Vacancy-assisted Cr migration in cubic Au (gold) [Fm3̄m, cubic] (substituting for Au, as a complex with a vacant Au site) was studied in DFT-r2SCAN, where its Bader charge of Cr in the lowest-energy configuration equals 1.05 e, its Cr magnetic moment in the lowest-energy configuration equals 3.82 μB, its ΔV_rel (ground state) equals -8.6 Å^3 and its minimum Cr-Au distance in the ground state equals 2.87 Å.
Within DFT-r2SCAN, Cr migration by the vacancy mechanism in Mo2C [Pbcn] (on Mo's site, paired with a vacancy of Mo, axes a < c < b) is found to have a Bader atomic charge of chromium in the transition-state configuration of 0.95 e, a local magnetic moment on Cr in the transition state of 2.24 μB, a transition-state relaxation volume of -4.4 Å^3 and a shortest Cr-C interatomic distance at the saddle point of 2.03 Å.
Within DFT-r2SCAN, Cr replacing Mo (CrMo) in hexagonal MoC (molybdenum monocarbide) [P6̄m2, hexagonal] is found to have a Cr Bader charge of 1.17 e, an atomic magnetic moment of chromium of 0 μB, an Ω_rel of -3.7 Å^3, a minimum Cr-C distance of 2.15 Å and a minimum Cr-Mo distance of 2.79 Å.
Within DFT-r2SCAN, vacancy-assisted Cr migration in cubic HfN (hafnium(III) nitride) [Fm3̄m, cubic] (substituting for Hf, as a complex with a vacant Hf site) is found to have a Bader charge of Cr in the lowest-energy configuration of 1.48 e, a Cr magnetic moment in the lowest-energy configuration of 2.44 μB, a ΔV_rel (ground state) of -7.1 Å^3 and a minimum Cr-N distance in the ground state of 2.10 Å.